Calculated properties

According to r²SCAN, BaPb2BrF5 in P4/nmm, no. 129 has a frequency of the strongest IR mode of 141 cm^-1, an intensity of the strongest IR band of 819 km/mol, a total intensity of the IR-active modes of 2747 km/mol and a highest infrared-active longitudinal optical mode frequency of 382 cm^-1. According to r2SCAN+SOC, holes in monoclinic barium bismuth oxide in C2/m, no. 12 (remark: The undoped crystal's own electrons and holes change the coefficient by 10 μV/K or more up to 10¹⁸ per cm³ at 300 K, up to 10²⁰ at 600 K and up to 10²⁰ at 900 K, and the second set's often at heavier doping and lower temperature too. Those values, of which some even have their sign reversed, hang on the gap, and on giving electrons and holes the same relaxation time. r2SCAN usually makes a gap too narrow. HSE06 gives these bands a gap of 0.59 eV) has a largest ratio of power factor to scattering time at 300 K of 29 ×10¹⁰ W/(m K² s), a largest ratio of power factor to scattering time at 600 K of 56 ×10¹⁰ W/(m K² s) and a largest ratio of power factor to scattering time at 900 K of 74 ×10¹⁰ W/(m K² s). At the r2SCAN+SOC level, 1T-SnSeS (remark: The undoped crystal's own electrons and holes change the coefficient by 10 μV/K or more up to 10¹⁸ per cm³ at 900 K, and the second set's often at heavier doping and lower temperature too. Those values hang on the gap, and on giving electrons and holes the same relaxation time. r2SCAN usually makes a gap too narrow. HSE06 gives these bands a gap of 1.48 eV) shows an intrinsic thermopower at 600 K with a scattering rate proportional to the density of states of -708 μV K⁻¹ and an intrinsic thermopower at 900 K with a scattering rate proportional to the density of states of -571 μV K⁻¹. At the r2SCAN+U level, Mn4Ta2O9 in P-3c1, no. 165 shows a highest phonon frequency ω_max of 781 cm^-1, a phonon band center of 331 cm^-1, a Debye temperature ΘD based on the mean phonon frequency ⟨ω⟩ of 635 K, a widest gap in the phonon density of states of 9 cm^-1, a zero-point energy of 61.6 meV per atom and a specific heat cv at 298 K of 0.407 J/g·K. According to HSE06+SOC, electrons in YCu2ScO4 in P-3m1 has a S (600 K, doping 1e+18 cm⁻³) of -670 μV K⁻¹, a S (600 K, doping 1e+19 cm⁻³) of -472 μV K⁻¹, a S (600 K, doping 1e+20 cm⁻³) of -277 μV K⁻¹ and a S (600 K, doping 1e+21 cm⁻³) of -105 μV K⁻¹. According to r²SCAN, Ag2AlBS4 in I-4, no. 82 has a mean onsite force constant of the silver atoms of 48 N/m, a mean onsite force constant of the aluminum atoms of 200 N/m, a mean onsite force constant of the boron atoms of 209 N/m and a mean onsite force constant of the sulfur atoms of 179 N/m. According to r2SCAN+U, AlCrW2O8 in P2/c, no. 13 (at a temperature of 600 K) has a wavenumber below which modes carry 50% of the heat in a polycrystal with 100 nm grains of 83 cm^-1 and a wavenumber below which modes carry 90% of the heat in a polycrystal with 100 nm grains of 306 cm^-1. At the r²SCAN level, Ce4N2Se3 in C2/c (at 300 K) shows a wavenumber below which modes carry 50% of the heat in a polycrystal with 100 nm grains of 51 cm^-1 and a wavenumber below which modes carry 90% of the heat in a polycrystal with 100 nm grains of 134 cm^-1. At the r2SCAN+SOC level, conduction electrons in Ag2SnTe2S in Cmc21, no. 36 (remark: The undoped crystal's own electrons and holes change the coefficient by 10 μV/K or more up to 10¹⁸ per cm³ at 300 K, up to 10¹⁹ at 600 K and up to 10¹⁹ at 900 K, and the second set's often at heavier doping and lower temperature too. Those values hang on the gap, and on giving electrons and holes the same relaxation time. r2SCAN usually makes a gap too narrow. HSE06 gives these bands a gap of 0.52 eV) shows a S (300 K, doping 1e+18 cm⁻³) of -176 μV K⁻¹, a S (300 K, doping 1e+19 cm⁻³) of -66 μV K⁻¹ and a S (300 K, doping 1e+20 cm⁻³) of -59 μV K⁻¹. At the r²SCAN level, LiGeNbO5 in Pnma shows a highest phonon frequency ω_max of 980 cm^-1, a highest LO phonon frequency at Γ of 980 cm^-1, a phonon band center of 393 cm^-1, a Debye temperature ΘD based on the mean phonon frequency ⟨ω⟩ of 753 K, a widest gap in the phonon density of states of 143 cm^-1 and a zero-point energy of 73.0 meV per atom. At the r2SCAN+U level, Ca2NiCoSi4O12 in C2, no. 5 (at a temperature of 600 K) shows a force from third-order IFCs as % of that from second-order IFCs at classical thermal displacements of 19, a 100 × τ_4ph⁻¹/τ_total⁻¹ for heat-carrying modes of 14 and a percentage of lattice thermal conductivity from wave-like tunnelling of 22. At the r2SCAN+SOC level, holes in La2PtO4 in Cmce (remark: The undoped crystal's own electrons and holes change the coefficient by 10 μV/K or more up to 10¹⁸ per cm³ at 600 K and up to 10²⁰ at 900 K, and the second set's often at heavier doping and lower temperature too. Those values, of which some even have their sign reversed, hang on the gap, and on giving electrons and holes the same relaxation time. r2SCAN usually makes a gap too narrow. HSE06 gives these bands a gap of 1.76 eV) shows a S (300 K, doping 1e+18 cm⁻³) of 742 μV K⁻¹, a S (300 K, doping 1e+19 cm⁻³) of 544 μV K⁻¹, a S (300 K, doping 1e+20 cm⁻³) of 354 μV K⁻¹ and a S (300 K, doping 1e+21 cm⁻³) of 189 μV K⁻¹. According to r²SCAN, CaIn in I4/mmm, no. 139 has a highest phonon frequency ω_max of 199 cm^-1, a phonon band center of 116 cm^-1, a Debye temperature ΘD based on the mean phonon frequency ⟨ω⟩ of 223 K, a widest gap in the phonon density of states of 7 cm^-1, a zero-point energy of 21.6 meV per atom and a specific heat cv at 298 K of 0.313 J/g·K. According to HSE06+SOC, conduction electrons in silver(I) sulfide (Ag2S) in Cmcm, no. 63 has a S (900 K, doping 1e+18 cm⁻³) of -578 μV K⁻¹, a S (900 K, doping 1e+19 cm⁻³) of -382 μV K⁻¹, a S (900 K, doping 1e+20 cm⁻³) of -206 μV K⁻¹ and a S (900 K, doping 1e+21 cm⁻³) of -103 μV K⁻¹. According to r2SCAN+rVV10, Ba2ZnTeS5 in Cmc21, no. 36 has an E_nonpolar − E_polar of 90.4 meV per atom. At the r²SCAN level, vuagnatite (CaAlSiO4(OH)) (remark: signs depend on the cell's orientation) shows a piezoelectric charge coefficient d14 of 2.6 pC/N, a piezoelectric charge coefficient d25 of 0.0 pC/N and a piezoelectric charge coefficient d36 of 0.7 pC/N.